crystal; space group; system; functional; remark; result
non-crystalline In₂O₃; -; "O atom (bonded to 3 In; 3.13 Å from the defect) at interstitial H (charge +1; as a hydroxyl; nearest metals In at 2.6 Å, In at 2.7 Å, In at 3.1 Å, In at 3.3 Å and In at 3.4 Å)"; HSE06 on r2SCAN geometries; "such values missed their lab check; a learned potential made the glass; includes a lasting rearrangement of the glass"; NQCC C_Q for ¹⁷O 4.07 MHz
amorphous 2:1:2 indium-gallium-zinc oxide; -; In atom (bonded to 5 O at 2.08 to 2.30 Å), melt-quench model no. 5, without defects; HSE06 on r2SCAN geometries; "such values missed their lab check, which had only other elements; a learned potential made the glass"; nuclear quadrupole interaction constant C_Q(¹¹⁵In) 255 MHz
thermal ALD of ZrSi2 on Si-terminated ZrSi2(021) (axes c < a < b) from Zr(CH3)2Cp2, then SiCl4, then H2; -; doses: 10 Pa for 2 s then 100 Pa for 10 s then 100 Pa for 10 s, with 5 s purges; a mean-field microkinetic model on rev-vdW-DF2 (worse than guessing on published processes); "this model missed its lab check; the model has no sink for the precursor's carbon, so any that stays limits growth; some by-products' volatility is assumed; no growth of ZrSi2, with solid C favoured; that may be false, as this functional puts deposition too far uphill"; "net Si gain per ALD cycle at a substrate temperature of 100 °C 0.010 atoms/nm²; net Zr gain per ALD cycle at a substrate temperature of 100 °C 0.00 atoms/nm²"
bond scission of adsorbed POF₃ that gives PF₂O* and F* on platinum (111); -; -; r2SCAN+rVV10//rev-vdW-DF2; not checked against measurements; energy of reaction with all species adsorbed separately 0.03 eV
hydroxyl-covered monoclinic HfO₂(-111) with OH densities of 2.3 nm⁻² (terminal) and 2.3 nm⁻² (bridging); -; C atom (bonded to O and Co, and to O of the surface) of intact adsorbed Co(CO)3(NO), surface concentration Γ = 0.76 nm⁻²; HSE06 ΔSCF on r2SCAN+rVV10 geometries; "its lab check passed, but had no case like this; a bond of the surface opens; less sure, as electrons probably drifted into a level that the hole pulls down"; C 1s binding energy (referenced to the vacuum level of the adsorbate-free surface, calibrated to one measured line) 292.75 eV
a-InGaZnO₄ cooled at a rate of 3 × 10¹² K/s; -; "In atom (bonded to 6 O and 1 H; to 6 O without the defect; 2.11 Å from the defect) at an O vacancy with one H 2.2 Å away (charge -1; as H on metal; the missing O was bonded to 2 Ga and 1 Zn; the metals nearest to the vacant site are Ga at 1.6 Å, Ga at 1.6 Å, Zn at 2.1 Å, Ga at 3.2 Å and Zn at 3.4 Å)"; DFT (r2SCAN); "such values missed their lab check, which had only other elements; a learned potential made the glass; metals trap two of the electrons, and in HSE06 such forms are almost never as stable as charge +1"; "nuclear quadrupole interaction constant C_Q(¹¹⁵In) 117 MHz; EFG tensor asymmetry 0.75"
clean (0001) surface of ruthenium; -; band of the antisymmetric C-H stretch of CH3 bonded to N (10 modes per cell) at the reacting site after the step Ti(NMe2)4 → Ti(NMe2)3* + NMe2*, lateral cell size 1.0 nm²; DFT-PBEsol; "not checked against measurements; the product may have lower forms"; infrared band strength per cell for out-of-plane polarisation 85 km/mol
alpha-Ga₂O₃; R-3c, #167; interstitial aluminum atom (Alᵢ), defect charge of +3; DFT (r2SCAN); -; "on-site IFC of Al (softest axis) 19.5 eV/Å²; Al self-force constant in the principal direction of intermediate stiffness 19.5 eV/Å²; Al self-force constant along the stiffest principal axis 33.2 eV/Å²"
loss of one H atom from adsorbed SiH₄ to the Ir(211) surface, leaving SiH₃* and H*, at a fluorine precoverage of 14.6 atoms per nm²; -; simulation cell of 1.09 nm² in the surface plane; RPBE//rev-vdW-DF2; "the layer has a lower arrangement that the search missed; counts from the reactant's rearranged layer; the top may be too high, as its layer is in a higher form than the reactant's; the barrier may be too low, as DFT didn't follow the whole path; any barrier to entering the layer is left out"; TS energy vs. gas-phase reactant 1.78 eV
interstitial molecular N₂ in amorphous indium gallium oxide (In:Ga = 2:1); -; averaged over sites lining the voids; HSE06 + transition-state theory with r2SCAN prefactors; "a learned potential made the glass; not checked against measurements; a lower hop is often missed; one hop doesn't show how mobile it is"; "log10(Γ/s⁻¹) for N₂ site-to-site hopping via the lowest barrier, q = 0, T = 100 °C -17.0; log10(Γ/s⁻¹) for N₂ site-to-site hopping via the lowest barrier, q = 0, T = 250 °C -8.5; log10(Γ/s⁻¹) for N₂ site-to-site hopping via the lowest barrier, q = 0, T = 400 °C -3.9"
AbbA CbA-stacked HfSSe/GaSe heterobilayer with HfSSe on top (S-Hf-Se from the bottom); -; registry given bottom first, anions in caps, strained to a shared lattice constant a; DFT (LDA); not checked against measurements; "valence band edge Ev relative to the vacuum above the top surface -5.970 eV; conduction band edge Ec relative to the vacuum level on the upper side -5.332 eV"
bare (110) face of GaAs; -; "C atom (bonded to 3 H and N; C-N 1.45 Å; one of 6 alike) of intact adsorbed Sn(NMe2)4, surface concentration Γ = 0.74 nm⁻²"; r2SCAN on r2SCAN+rVV10 geometries; partly dissociated, with a bond stretched by over 18%; "Bader charge on C in the ground state 0.38 e; QTAIM charge of C in the presence of the core hole, including the hole's charge -0.76 e; ΔN_Bader of the adsorbate (core-hole state minus ground state, overestimates charge transfer) 0.29; initial-state C 1s CLS range over like atoms (max − min) 0.49 eV"